First-principles data

With HSE06, we obtain for F on O's site in α-Al2O3 in R-3c (charge -1, F relaxed off the site, like an interstitial beside a vacancy) an on-site IFC of F (softest axis) of 8.0 eV/Å², a middle eigenvalue of the on-site force-constant matrix of F of 10.8 eV/Å² and an on-site IFC of F (stiffest axis) of 21.0 eV/Å². With rev-vdW-DF2//r2SCAN+rVV10, we obtain for the etch reaction ZnF2(s) + 2 HI(g) → ZnI2(g) + 2 HF(g) of bulk ZnF2 in P42/mnm (remark: only r2SCAN+rVV10 has a lab check's verdict) an overall reaction energy per atom removed of 0.46 eV. Calculations on the reaction Sc(Me-amd)* → Sc(CH3NC(CH3)NCH2)* + H* on Sc/Si-terminated ScSi(010) (axes c < a < b) (Me-amd: N,N'-dimethylacetamidinate) with harmonic transition-state theory on optB88-vdW//rev-vdW-DF2 (remark: the same calculation in rev-vdW-DF2 missed its lab check on barriers; the program warned about an electronic state; the barrier may be too low, as DFT didn't follow the whole path) yield a log10(k$_{f}$/s⁻¹) at 200 °C of 3.6, a log10(k$_{f}$/s⁻¹) at 300 °C of 5.2 and a log10(k$_{f}$/s⁻¹) at 400 °C of 6.3. With transition-state theory on HSE06-D3(BJ)//r2SCAN+rVV10, we obtain for the reaction N-H* + Ru(cymene)(chd) → N-Ru(cymene)(chd·H)* (Ru(cymene)(chd) = (1,3-cyclohexadiene)(p-cymene)ruthenium) on amorphous Si$_{3}$N$_{4}$ with surface densities of 4.3 NH$_{2}$ and 4.3 NH per nm² (A = 1.16 nm², P = 10 Pa) (remark: r2SCAN+rVV10 missed its lab check on sticking probabilities; a lower path may exist; crowded by its periodic images; its edge-sharing tetrahedra may be unusually reactive; one patch of a glass that a learned potential made; the product can fall back, so it assumes a further step that takes 1 s; the slab has a lower form) a log10(r$_{net}$ / s⁻¹) per site at 150 °C, competing reactions neglected of -12.7, a log10(r$_{net}$ / s⁻¹) per site at 250 °C, competing reactions neglected of -13.1, a log10(r$_{net}$ / s⁻¹) per site at 350 °C, competing reactions neglected of -13.4 and a log10(r$_{net}$ / s⁻¹) per site at 450 °C, competing reactions neglected of -13.6. With LAK on r2SCAN geometries, we obtain for a Zn atom (neighbours O at 1.91, 1.92 and 1.95 Å; nearest metal In at 2.84 Å; 1.73 Å from the defect) at an O vacancy (charge +1; the missing O was bonded to 2 In and 1 Zn; nearest metals Zn at 1.7 Å, In at 1.8 Å, In at 2.3 Å, In at 3.3 Å and Zn at 3.6 Å) in In-Zn-O in the amorphous phase (In:Zn at. ratio 1:2) (remark: a learned potential made the glass; this form is never the stable one in HSE06) a s contribution to the local spin moment in the PAW sphere of 0.030 electrons, a n$_{p}$↑ − n$_{p}$↓ within the atomic PAW sphere of 0.052 electrons and a local d spin magnetization in the PAW sphere of 0.010 electrons. With HSE06 on r2SCAN geometries, we obtain for an O atom (bonded to 4 In at 2.05 to 2.34 Å) in a-In$_{2}$O$_{3}$ (no defects, quench #1) (remark: such values missed their lab check; a learned potential made the glass; the sign means little, as η is near 1) a ¹⁷O C_Q of 3.35 MHz. Calculations on an isolated neutral Cr–Hf atom pair (lowest-energy state found, with respect to the isolated atoms) with scalar-relativistic ωB97M-V (remark: not checked against measurements) yield an energy relative to the separated atoms at R = 0.3 Å of 9575.7 eV, an energy relative to the separated atoms at R = 0.35 Å of 6365.8 eV, an energy relative to the separated atoms at R = 0.4 Å of 4317.6 eV, an energy relative to the separated atoms at R = 0.45 Å of 2993.5 eV, an energy relative to the separated atoms at R = 0.5 Å of 2130.5 eV and an energy relative to the separated atoms at R = 0.6 Å of 1148.0 eV. With ωB97M-V//ωB97X-D3(BJ), we obtain for the gas-phase electron-impact dissociative ionization MoF$_{4}$ + e⁻ → F⁺ + MoF$_{3}$ + 2e⁻ (remark: not checked against measurements) a thermochemical threshold E$_{th}$(0 K) of 21.92 eV. Calculations on the surface reaction AlH$_{2}$I* → AlHI* + H* on the Al-terminated γ-TiAl(110) surface with rev-vdW-DF2 (remark: this method missed its lab check; a bond is so stretched that an adsorbate may be little more than its pieces) yield an activation energy (E$_{a}$) relative to the adsorbed reactant state of 0.15 eV. With rev-vdW-DF2, we obtain for *CH$_{3}$CH → *CH$_{3}$C + *H on the N/Ti-terminated TiN(100) facet (remark: not checked against measurements) a Δ$_{r}$E for separately adsorbed species of 0.81 eV. With DLPNO-CCSD(T)/CBS//B3LYP-D4 plus ωB97M-V/SMD solvation, we obtain for the aqueous SiF$_{3}$-SnH$_{3}$ + F⁻ reaction (Si–Sn cleavage, SiGeSn cluster model) (3 additional explicit water molecules, 1 M etchant, associative mechanism) (remark: this method missed its lab check) a relative free energy ΔG of the adduct IM1 at 25 °C (separated reactants taken as zero) of -18.3 kJ/mol, a ΔG‡(TS2) with respect to the separated reactants for Si–O bond formation at 25 °C of 1.2 kJ/mol, a relative free energy at 25 °C of the adduct formed as the second intermediate, with the sum of the isolated reactants set to zero of -8.2 kJ/mol, a Gibbs free energy of TS3 (Si-Sn bond cleavage) relative to the separated reactants at 25 °C of -0.8 kJ/mol, a G$_{rel}$ of intermediate 3 (bond cleaved, new substituent on the central atom, 25 °C, zero at isolated reactants) of -20.2 kJ/mol and a ΔG‡ of TS4 measured from the separated reactants at 25 °C (step with 2 H transfers) of -8.7 kJ/mol. With r2SCAN+rVV10, we obtain for a 3-atom W cluster on α-cristobalite SiO2(101) with 4.9 NH2 per nm² (lowest flat-lying form) (remark: may include a change of the surface itself; the surface is metastable, as it has a lower form) a shortest W-W distance in the cluster of 2.27 Å, a nearest-neighbour distance to surface N of 2.35 Å, a total Bader charge of the cluster of 0.07 e, a cluster net spin magnetic moment from Hirshfeld analysis of 1.8 μ_B and a cluster adhesion energy referenced to the unrelaxed gas-phase cluster in its supported shape (positive means bound) of 2.21 eV. With r2SCAN, we obtain for cubic W (tungsten) in Im$\bar{3}$m (relaxed [111] tensile loading at a fixed hydrostatic pressure of 8 GPa, with the pressurized crystal as the stress and strain reference) a spacing of the W-W neighbours stretched most by the load at 27.5% strain in tension of 3.470 Å. Calculations on a substitutional germanium impurity at the zinc site in wurtzite zinc(II) oxide in P6$_{3}$mc with DD-RSH-CAM (remark: a further charge may be stable) yield a maximum stable charge state of 2 e and a lowest charge state that is stable of 0.00 e. Calculations on a Ga atom (bonded to 5 O; to 4 O without the defect; 2.56 Å from the defect) at interstitial H (charge -1; as a hydroxyl; nearest metals Ga at 2.6 Å, Ga at 2.6 Å, Ga at 2.8 Å, Ga at 2.8 Å and Ga at 2.9 Å) in a-Ga$_{2}$O$_{3}$ with HSE06 on r2SCAN geometries (remark: such values missed their lab check; a learned potential made the glass; metals trap two of the electrons, and in HSE06 such forms are almost never as stable as charge +1) yield a NQCC C_Q for Ga-71 of 15.7 MHz. Calculations on gaseous In(SH)⁺ (doublet, cation of: (sulfanyl)indium) with ωB97X-D3(BJ) yield a d(In–S) of 2.429 Å. With rev-vdW-DF2 with HSE06 band edges, we obtain for a substitutional lithium impurity at the titanium site in anatase titania in I4$_{1}$/amd (each chemical potential set to the energy per atom of the pure element) (remark: not checked against measurements) a defect formation energy with E$_{F}$ halfway between the VBM and CBM of 6.98 eV and a lowest-formation-energy charge state at midgap of -3 e. Calculations on the gas-phase dissociative electron attachment e⁻ + WOBr4 → WBr4 + O⁻ with r2SCAN-D4//ωB97X-D3(BJ) (remark: not checked against measurements) yield a thermochemical threshold E$_{th}$(0 K) of 4.67 eV. Calculations on an Al_Hf + V_O complex at the (110)-plane 180° domain wall in Pca2₁ orthorhombic Hf$_{0.5}$Zr$_{0.5}$O$_{2}$ (cation-ordered with planes alternating along c, tetragonal motif reversed, polar layers in registry, wall area per complex 74 Å², charge state +1, constituents at (0, 0, 0) and (0.25, -0.25, -0.25) in the nonpolar reference structure, 3-fold site on the O sublattice) with r2SCAN+rVV10 (remark: the defect changes its form as the wall passes) yield a shortest Al bond length in the preferred domain of 1.87 Å and a Bader charge of Al in its preferred domain of 2.59 e. With rev-vdW-DF2, we obtain for dissociation of adsorbed SiHCl$_{3}$ into SiCl$_{3}$* and H* on Si-terminated Mo$_{3}$Si(110) (remark: this method missed its lab check; the saddle is mainly another motion than the bond's breaking; the top lies below the separated reactants or products) an activation energy (E$_{a}$) relative to the adsorbed reactant state of -0.01 eV and a transition-state energy relative to the gas-phase reactant of -0.49 eV. With LAK on r2SCAN geometries, we obtain for a Ga atom (bonded to 5 O; 3.82 Å from the defect) at an O vacancy holding one H (charge +1; as H on metal; the missing O was bonded to 2 In and 1 Ga; nearest metals Ga at 1.6 Å, In at 2.1 Å, In at 2.9 Å, In at 3.1 Å and Ga at 3.2 Å) in amorphous multicomponent oxide with In, Ga and Zn cations in a mole ratio of 4:2:3 (remark: such values missed their lab check; a learned potential made the glass) a NQCC C_Q for Ga-71 of -19.2 MHz. Calculations on the etch step (*Si)3Si• + CF4(g) → (*Si)3SiF + CF3(g) (the dangling bond taking F from CF4) on Si(111), with one F on each top Si atom (1.15 nm² cell) with transition-state theory on rev-vdW-DF2//r2SCAN+rVV10 (remark: r2SCAN+rVV10 missed its lab check on barriers; semilocal DFT tends to lower or remove radicals' barriers) yield a log10 r (r in s⁻¹ per free site) from the gas phase at 1 Torr, 25 °C of -10.2, a log10 r (r in s⁻¹ per free site) from the gas phase at 1 Torr, 250 °C of -4.3, a log10 r (r in s⁻¹ per free site) from the gas phase at 1 Torr, 600 °C of -0.9 and a log10(k/s⁻¹) from the adsorbed state at 25 °C of -1.8. With transition-state theory with Eckart tunneling on PBE0-D3(BJ)//ωB97X-D3(BJ), we obtain for the gas-phase protolysis Ti(N(CH3)2)4 + NH3 → Ti(N(CH3)2)3(NH2) + HN(CH3)2 (remark: the same calculation in ωB97M-V missed its lab check on rates) a log₁₀ of the rate coefficient in cm³ molecule⁻¹ s⁻¹ at 100 °C in the high-pressure limit of -20.8, a log₁₀ of the rate coefficient in cm³ molecule⁻¹ s⁻¹ at 200 °C in the high-pressure limit of -19.4, a log₁₀ of the rate coefficient in cm³ molecule⁻¹ s⁻¹ at 300 °C in the high-pressure limit of -18.5 and a log₁₀ of the rate coefficient in cm³ molecule⁻¹ s⁻¹ at 400 °C in the high-pressure limit of -17.7. With PBE0-D3(BJ)//ωB97X-D3(BJ), we obtain for the reaction Ga(NH$_{2}$)$_{3}$(g) + e⁻ → Ga(NH$_{2}$)$_{2}$(g) + NH$_{2}$⁺(g) + 2e⁻ (remark: not checked against measurements) a thermochemical threshold E$_{th}$(0 K) of 14.78 eV.